Task: estimate the GGA-PBEsol result for Mn₅Ga₃ [I4/mcm].
Answer: lowest optical phonon at the zone centre (negative if imaginary) -50.81 cm⁻¹

Experiment gives PbFe0.5Nb0.5O3 (alloy, rhombohedral perovskite, R3) an ordered moment of 0.8 μB (polycrystal, for Fe, 77 K, neutron diffraction).
Task: estimate the MVS result for Pb₂FeNbO₆ [Fm3̄m] (remark: not the ground state).
Answer: largest spin moment on one atom 4.155 μB